Simulation summary

Compound	Space group	System	Theory	Remark	Result
orthorhombic Si2CN4	Aea2, No. 41	Pt at an interstitial site (Pt_i)	HSE06	a lower state may be missing; spin-orbit coupling matters here, and is left out; less sure for a partly filled d or f shell; the host's gap may be too narrow; this method missed its lab check	charge-state transition level (2+/0) referenced to the VBM 1.82 eV; charge-state transition level (2+/0) under the CBM 3.97 eV
cubic GaAl3P4	P-43m, No. 215	substitutional H impurity at the P site (H_P), alloy with ordered site occupancies	G₀W₀@r2SCAN + r2SCAN relaxation energies	a charge may not be stable; not converged with the cell's size; not checked against measurements	charge-state transition level (0/1-) referenced to the VBM 2.39 eV; charge-state transition level (1-/2-) referenced to the VBM 2.42 eV
reaction Rh(C2H4)2(Cp)* + O* → Rh(C2H4)2* + cyclo[CH(O)CHCHCHCH]* on Rh(111) precovered with 10.2 O per nm²	-	slab cell with a surface area of 1.57 nm²	optB88-vdW//rev-vdW-DF2	the same calculation in rev-vdW-DF2 missed its lab check on clean surfaces' barriers; only an estimate, as no saddle converged; it binds differently on the clean surface; the clean surface's cell may differ in width; the clean surface's value is doubtful	transition-state energy relative to that on the clean surface, both referenced to the gas phase 1.57 eV
tetragonal Al2SbAs	P-4m2, No. 115	substitutional Ga impurity at the Al site (Ga_Al), alloy with ordered site occupancies	r2SCAN+rVV10	-	net atomic charge of Ga from Bader analysis, defect charge state 0 0.59 e
hexagonal La2O3	-	substitutional Sn impurity at the La site (Sn_La), total spin moment of 1 μB in the -2 charge state and 0 μB in the -3 charge state	DD-r2SCAN	one charge is never the lowest (negative U); the same atoms are lower as another defect	configuration coordinate displacement ΔQ for the -2/-3 transition 4.01 amu^½ Å; max. atomic displacement, -2/-3 0.23 Å
HfO2 (amorphous, 6.7 surface OH per nm²)	-	surface O atom (bonded to 2 Hf, and to Zr of the adsorbate; 1.4 Å below the adsorbate-free surface's top heavy atom) beside the adsorbed product of the step O-H* + Zr(NMe2)4 → O-Zr(NMe2)3* + HNMe2, adsorbate coverage of 0.84 per nm²	r2SCAN+rVV10	one small patch, and a learned potential made the glass; the product may have lower forms	O-Hf bond length (min) 2.06 Å; maximum O–Hf bond length 2.07 Å; O–Zr bond length to the adsorbate 2.16 Å
non-crystalline InGaZnO4 formed by cooling at 3 kelvin per picosecond	-	O atom (bonded to 1 In, 1 Ga and 2 Zn at 1.86 to 2.18 Å), melt-quench model no. 6, without defects	r2SCAN with semicore states	such values missed their lab check; a learned potential made the glass; the sign means little, as η is near 1	nuclear quadrupole coupling constant C_Q of ¹⁷O -3.44 MHz
monoclinic ZrO2	P21/c	F on O's site next to Sr on Zr's site, charge 0, spin 1/2, on the O site with 3 Zr at a mean 2.09 Å, about C1 symmetry, nucleus: Zr with 7 O at 2.03 to 2.44 Å, 2.05 Å from the atom with the most spin	r2SCAN on HSE06 geometries	this charge is never the stable one; the isotropic part lacks core polarization; in a test radical the isotropic part was over 25% off the all-electron value	b(⁹¹Zr) (axial hf coupling, A∥ = a + 2b) 0.73 MHz
amorphous SiO2 of low density	-	reaction Si-O + NH3 → Si-NH2 + H-O of one molecule with one Si-O bond, at one 1.63 Å bond picked as typical, with the attacked Si bonded to 4 O, and the leaving O to 2 Si at an angle of 127° to the bond, with the molecule beside it, before it reacts	r2SCAN+rVV10	the glass is a bond-switching model; other bonds change too	net atomic charge on the attacked Si (Bader) 3.26 e; q_Bader(leaving O) -1.63 e; Bader charge of the nitrogen from the molecule -1.29 e; atoms-in-molecules (AIM) net charge of the transferred hydrogen 0.45 e
N diffusing outward at the Cu(110) surface	-	1.8 N nm⁻², initial state: lowest-energy site 2.15–4.3 Å deep, final state: lowest-energy site ≤ 2.15 Å deep	rev-vdW-DF2	this method missed its lab check; a whole plane shifted sideways, so it may depend on the slab's size	overall ΔE‡ (no ZPE correction) 0.68 eV; ΔZPE‡ -0.03 eV; pre-exp. factor (300 °C) 1.1e+13 s⁻¹
Sc-substituted NiSi2(111) (Si-terminated, one Si → Sc, site depth 4.6 Å)	-	-	RPBE on rescaled rev-vdW-DF2 geometries	the same calculation in rev-vdW-DF2 missed its lab check on pure metals	substitution energy of Sc for Si relative to bulk Sc and bulk Si -0.49 eV
bare Pnma-NiSi(010) (shortest cell edge along b)	-	surface Ni atom (bonded to 4 Si, and to C of the adsorbate; 0.2 Å above the adsorbate-free surface's top heavy atom) beside intact adsorbed Cr(CO)6, adsorbate coverage of 0.89 per nm²	PBEsol ΔSCF on r2SCAN+rVV10 geometries	its lab check passed, but had no case like this; the thin slab distorts; the surface is metastable, as it has a lower form; its calibration, in a metal, may not carry over; at best metastable, as a reacted form is lower	binding energy of the Ni 2p3/2 photoemission line (zero at the Fermi level, calibrated using one measured line) 852.97 eV
BP (F-43m) with S on 3.12% of the P sites (1.3×10²¹ cm⁻³)	-	periodic array of neutral dopants, at the undoped r2SCAN lattice, no spin-orbit coupling	HSE06 on r2SCAN geometries	this method missed its lab check	Fermi level with the valence band maximum set to zero 2.230 eV; optical effective mass of the conduction electrons 0.428 mₑ; bare free-carrier plasmon energy 2.08 eV
the third intermediate in the aqueous cleavage of the Si-N bond of SiF3-NHSi(CH3)3 (a cluster model of SiCN) by water	-	3 further explicit waters, in pure water, associative path; at this point: adduct	ωB97M-V/SMD//B3LYP-D4	-	Si(central)–N(leaving) Wiberg index 0.46; net atomic charge of the silicon centre from intrinsic atomic orbitals 2.00 e; leaving N atom charge (IAO) -0.93 e; new-bond Si–O Wiberg index 0.74
F on N's site with added H near the interface of Si3N4 on the polar faces of GaN	-	at a depth of 3.2 Å in GaN, measured from interface 1 between its Ga face (0001) and Si3N4	TASK	one site in one model; a metastable level in HSE06; its depth differs with its charge; the same calculation in HSE06 missed its lab check	E(+3/+2) − E_V, with E_V of GaN 2.06 eV
interstitial H near the interface of amorphous La2O3 on amorphous HfO2	-	2.6 Å into the amorphous HfO2 from interface 1, bonded to 1 O at charge +1, bonded to 1 Hf + 2 La at charge -1, Fermi level at the VBM of amorphous La2O3, against H2 molecules	HSE06	one site in one model; its depth differs with its charge; not checked against measurements	E_form(q = -1) 3.25 eV